Simulation summary

Crystal & Symmetry & Functional & Remark & Result & experiment \\
\hline
Cu2AgAu2Ga2 & C2/m & r2SCAN & - & occupation n_3d per Cu atom 9.7; occupied Cu 3d band center relative to the Fermi level -3.31 eV; occupation n_4d per Ag atom 9.8; occupied Ag 4d band center relative to the Fermi level -5.12 eV; occupation n_5d per Au atom 9.7; occupied Au 5d band center relative to the Fermi level -5.05 eV & - \\
BaMg3(CO3)4 & R32 & HSE06 & - & calculated minimum vertical gap between the valence and conduction bands 6.86 eV; calculated band gap with SOC 6.81 eV & - \\
Pd4SbAs & Cmc21 & r2SCAN & - & occupation n_4d per Pd atom 9.3; occupied Pd 4d band center relative to the Fermi level -3.18 eV; occupation n_5s per Sb atom 1.6; occupied Sb 5s band center relative to the Fermi level -10.08 eV; occupation n_5p per Sb atom 3.3; occupied Sb 5p band center relative to the Fermi level -4.18 eV & - \\
GdCoC2 & Amm2 & r2SCAN & metallic, and in good metals electrons carry most of the heat & B/G ratio 1.77; longitudinal wave speed c_L 6.11 km s⁻¹; shear-wave speed c_s 3.47 km s⁻¹; average acoustic velocity 3.86 km s⁻¹; Debye temperature (Θ_D) 498 K; amorphous limit of the lattice thermal conductivity 1.4 W/(m·K) & - \\
NiPt5Te12 & C2/m & HSE06 & - & maximum magnitude of the atomic-sphere moment μ(Ni) 1.01 μB & - \\
Ca2Cu(PO4)2 & C2/m & r²SCAN+U & - & energy above the convex hull 10 meV per atom; D_calc 3.32 g/cc & - \\
Cs3NbF6 & P-1 & r2SCAN & - & electron m* at 2° relative to [1−10] 33 m_e & - \\
HfV2O6 & C2/m & r²SCAN+U shifted to the HSE06 gap & - & static refractive index n(0) 2.03; optical dielectric constant 4.13; n(589 nm) 2.10; long-wavelength refractive-index anisotropy 0.150; birefringence (λ = 589 nm) 0.164; Abbe coefficient 18 & - \\
A15 Nb3Pb & - & r2SCAN & - & ε_2^inter(3 eV) 20; ε_2^inter(5 eV) 9.1 & - \\
NiPd4 & R-3m & r2SCAN & - & C_abs/V of a small sphere in water (400–700 nm) 15 μm²/μm³; C_abs/V of a small sphere in water (700–1350 nm) 3.1 μm²/μm³ & - \\
Tl2Cu2ThSe4 & C2/m & r²SCAN+rVV10 & - & occupation n_5f per Th atom 0.7; occupied Th 5f band center relative to the valence band maximum -1.76 eV; occupation n_4p per Se atom 4.6; occupied Se 4p band center relative to the valence band maximum -2.99 eV & - \\
Pd12Sn3Te & P4/mmm & r2SCAN & - & real relative permittivity (n² − k²) at 633 nm -5.6; imaginary part of the dielectric constant at a wavelength of 633 nm 34 & - \\
Ca4Au3 & R-3m & r2SCAN & - & elastic shear modulus 16.2 GPa; E 43.2 GPa; Poisson ratio 0.33; D_calc 6.71 g/cc; bulk modulus of elasticity 42.4 GPa; universal anisotropic index 0.26 & - \\
full-Heusler Co2ZrGa & Fm-3m & r2SCAN & - & R at λ = 450 nm 51 %; R at λ = 550 nm 45 %; R at λ = 633 nm 45 %; R at λ = 650 nm 46 % & - \\
HfZr3Fe4 & P4/mmm & r2SCAN & - & E_form -0.05 eV per atom & - \\
monoclinic InPO4·2H2O & - & r2SCAN & - & energy above the convex hull 0.0 meV per atom; cohesive energy 4.34 eV per atom; D_calc 3.30 g/cc & density = 3.3 g/cm³ (β, monoclinic, calculated from X-ray cell) \\